{"formula": "Ho2O2Se", "sg": "P-3m1", "xc": "G0W0 from r2SCAN", "remark": "4f levels left out", "computed least direct gap by G0W0, before the exciton [eV]": 3.98}
{"formula": "SnHf3O8", "sg": "P2", "xc": "G0W0 from r2SCAN", "computed least direct gap by G0W0, before the exciton [eV]": 6.26}
{"formula": "thortveitite-type Sc2Ge2O7", "case": "gap: G0W0", "xc": "G0W0 from r2SCAN", "computed least direct gap by G0W0, before the exciton [eV]": 7.19}
{"formula": "CoAsS", "sg": "Pca21", "xc": "G0W0 from r2SCAN", "computed least direct gap by G0W0, before the exciton [eV]": 1.66}
{"formula": "BaTb2O4", "sg": "Pnma", "xc": "G0W0 from r2SCAN", "remark": "4f levels left out", "computed least direct gap by G0W0, before the exciton [eV]": 5.36}
{"formula": "SmO2H2Cl", "sg": "Pnma", "xc": "G0W0 from r2SCAN", "remark": "4f levels left out", "computed least direct gap by G0W0, before the exciton [eV]": 7.73}
{"formula": "wolframite-type TaScO4", "xc": "G0W0 from r2SCAN", "computed least direct gap by G0W0, before the exciton [eV]": 6.35}
{"formula": "BaS3", "sg": "P-421m", "xc": "G0W0 from r2SCAN", "computed least direct gap by G0W0, before the exciton [eV]": 3.03}
{"formula": "zircon-type NbBO4", "xc": "G0W0 from r2SCAN", "computed least direct gap by G0W0, before the exciton [eV]": 4.40}
{"formula": "(CH9N6)(C2H3O2N6)", "sg": "P-1", "xc": "G0W0 from r2SCAN", "computed least direct gap by G0W0, before the exciton [eV]": 6.58}
{"formula": "Cs2NaScI6", "sg": "Fm-3m", "xc": "G0W0 from r2SCAN", "computed least direct gap by G0W0, before the exciton [eV]": 4.59}
{"formula": "melilite-type MgBa2Ge2O7", "xc": "G0W0 from r2SCAN", "computed least direct gap by G0W0, before the exciton [eV]": 6.74}
{"formula": "K2GeTe4", "sg": "P21/c", "xc": "G0W0 from r2SCAN", "computed least direct gap by G0W0, before the exciton [eV]": 2.47}
{"formula": "α-V2Mg2O7", "xc": "G0W0 from r2SCAN", "computed least direct gap by G0W0, before the exciton [eV]": 5.71}
{"formula": "beta-KSiH3", "sg": "Pnma", "xc": "G0W0 from r2SCAN", "computed least direct gap by G0W0, before the exciton [eV]": 4.22}
{"formula": "HfGe2O6", "sg": "P-31m", "case": "gap: G0W0", "xc": "G0W0 from r2SCAN", "computed least direct gap by G0W0, before the exciton [eV]": 6.76}
{"formula": "o-HfO2", "sg": "Pca21", "xc": "G0W0 from r2SCAN", "computed least direct gap by G0W0, before the exciton [eV]": 6.79}
{"formula": "SrSiN2", "sg": "P21/c", "xc": "G0W0 from r2SCAN", "computed least direct gap by G0W0, before the exciton [eV]": 4.73}
{"formula": "In2Sc4O9", "sg": "P-1", "case": "gap: G0W0", "xc": "G0W0 from r2SCAN", "computed least direct gap by G0W0, before the exciton [eV]": 5.53}